At the DFT (PBEsol) level, Ti₂Sc₃K₄S₁₀ (space group No. 12) shows a density of 2.75 g/cm³ and a states at Fermi level of 0.24 per eV per atom.

According to DFT (PBE), CoMnP (space group No. 216) has a density of 6.27 g/cm³, an energy above competing phases of 297 meV/atom, a cohesive energy of 4.47 eV/atom and a states at Fermi level of 0.54 per eV per atom.